At the GGA-PBEsol level, a (1 1 0)-oriented ordered PbS0.6Se0.4 surface in I4/mmm (6.0 Å thick) shows an ionization energy of 4.34 eV.
At the r²SCAN level, a (1 1 0)-oriented ordered AgCl0.5Br0.5 surface in I-42d (4.2 Å thick) shows an ionization energy of 6.31 eV.
According to HSE06@PBE, a (0 1 0)-oriented NbTaO5 surface in P21/m (9.6 Å thick) has an ionization energy of 7.36 eV.
At the HISS+SOC level, a (1 0 0)-oriented ordered PbSe0.75Te0.25 surface in Imm2 (12.4 Å thick) shows an ionization energy of 4.73 eV.
According to r²SCAN, a 2D slab of ReSeTe has an ionization energy of 5.06 eV.
At the optPBE-vdW level, a (1 1 0)-oriented InLiK2As2 surface in Cmce (9.9 Å thick) shows an ionization energy of 3.70 eV.
At the sX-LDA level, a (11-20)-oriented ordered In0.4Al0.6P0.8Sb0.2 surface in R3m (8.2 Å thick) shows an ionization energy of 5.53 eV.
According to r²SCAN, a (1 1 0)-oriented AgScBaS2Se surface in Cmcm (11.5 Å thick) has an ionization energy of 4.73 eV.
According to HSE12, a (1 0 0)-oriented TiSiO4 surface in P-421m (8.7 Å thick) has an ionization energy of 9.20 eV.
At the LDA level, the (11-20) surface of KScS2 in R-3m (3.8 Å film) shows an ionization energy of 5.47 eV.
At the LDA level, a (1 0 0)-oriented Be2SrP2 surface in I4/mmm (9.1 Å thick) shows an ionization energy of 4.22 eV.
According to r²SCAN, a (1 1 0)-oriented LaSO surface in Cmce (5.4 Å thick) has an ionization energy of 4.17 eV.
At the TASK level, a (0 1 0)-oriented ordered Ga0.4Al0.6P0.6Sb0.4 surface in Imm2 (10.1 Å thick) shows an ionization energy of 4.93 eV.
According to r²SCAN+D4, the (11-20) surface of NaHS in R3m (15.5 Å film) has an ionization energy of 5.65 eV.
At the vdW-DF3-opt1 level, the (110) surface of Rb2PdF3Cl in Amm2 (7.1 Å film) shows an ionization energy of 5.05 eV.
According to HISS, a (11-20)-oriented ordered In0.2Al0.8As0.2Sb0.8 surface in R3m (8.7 Å thick) has an ionization energy of 5.52 eV.